Computed values

the reaction cyclo[CCHCHCHCH]* → cyclo[CCCHCHCH]* + H* on Rh(211) / RPBE//rev-vdW-DF2 (remark: not checked against measurements) / reaction energy with each species adsorbed separately: 0.31 eV
ionization of [GaF(H₂O)₅]²⁺ in water to H⁺ and the conjugate base [GaF(OH)(H₂O)₄]⁺ / ωB97M-V/SMD//B3LYP-D4 with 12 explicit outer waters plus a DLPNO-CCSD(T) correction found without them (remark: the same calculation in ωB97M-V/SMD missed its lab check; the method's mean absolute error on like measurements is 1.9 log units) / pKa (25 °C): 3.8
a-Ga-Zn-O (cation ratio Ga:Zn = 1:2), Zn atom (bonded to 4 O; 2.65 Å from the defect) at interstitial H (charge -1; as a hydroxyl; nearest metals Ga at 2.3 Å, Zn at 2.3 Å, Zn at 2.4 Å, Zn at 2.6 Å and Zn at 2.7 Å) / DFT-r2SCAN (remark: such values missed their lab check; a learned potential made the glass; metals trap two of the electrons, and in HSE06 such forms are almost never as stable as charge +1; includes a lasting rearrangement of the glass) / ⁶⁷Zn NQCC (C_Q): 23.7 MHz / electric-field-gradient (EFG) asymmetry η: 0.40
the reaction Mo(C6H6)2* → Mo(cyclo[CCHCHCHCHCH])(C6H6)* + H* on Mo(111) / rev-vdW-DF2 (remark: this method missed its lab check) / intrinsic activation energy of the surface step, from the adsorbed reactant: 0.54 eV / energy of the activated complex relative to the reactant in the gas phase: -0.90 eV
HfO₂(1̄11) (monoclinic, fluorinated, F coverage 18.3 nm⁻²), O atom (bonded to H and C, and to Hf of the surface; donating an H bond to F) of intact adsorbed EtOH, coverage 0.76 × 10¹⁴ cm⁻² / r2SCAN on r2SCAN+rVV10 geometries (remark: the surface is metastable, as it has a lower form; a bond of the surface opens) / ground-state partial charge on O from Bader analysis: -1.24 e / O Bader charge (core-hole state, incl. hole charge): -0.77 e / increase in the adsorbate's Bader electron population with the core hole (an overestimate of the charge transfer): 0.18
AlP (F4̄3m), 30° Shockley partial dislocation, Burgers vector 1/6⟨112⟩, line along ⟨110⟩, glide plane (111), core structure: glide set, with its core atoms paired along the line, dipole array with cores 19 Å apart / DFT-r2SCAN (remark: the same calculation in HSE06 missed its lab check) / highest occupied level relative to the bulk VBM, over both cores (bulk band gap 1.92 eV): 1.04 eV / lowest unoccupied level relative to the bulk VBM (over both cores, bulk band gap 1.92 eV): 1.85 eV
substitutional N on the O site in amorphous Ga-Zn-O (Ga:Zn = 1:1), O site with Ga–O = 1.80 Å and Zn–O = 1.85, 1.96 Å before defect formation / HSE06 (relaxed in HSE06) (remark: a learned potential made the glass; not checked against measurements, and a related check on crystals missed; one site in one model) / (+/0) charge transition level below the CBM: 1.49 eV / (0/−) charge transition level below the CBM: 1.05 eV / (+/−) charge transition level above the VBM: 1.85 eV / (+/0) charge transition level above the VBM: 1.62 eV / (0/−) charge transition level above the VBM: 2.07 eV
PtAl₂ (Fm3̄m), V_Pt–O complex, O coordinated by 3 Al, vacancy formation energy included, O referenced to O₂ gas and removed Pt to elemental Pt / r2SCAN+rVV10 on rescaled r2SCAN geometries (remark: not checked against measurements) / dissolution energy neglecting zero-point vibrations: -0.35 eV / solution energy including r2SCAN zero-point energy: -0.34 eV